TiZn₂Sb [#119], same cell size and shape as ZrZn₂Sb | HSE06 | density of states within about 0.2 eV of the Fermi level 0.402 states/eV per atom | mean Fermi velocity 4.807 10⁵ m/s
Y2ZnIn [Fm-3m], +1.5% biaxial strain in the (110) plane, other dimensions held | LDA | density of states within about 0.2 eV of the Fermi level 0.780 states/eV per atom | mean Fermi velocity 3.109 10⁵ m/s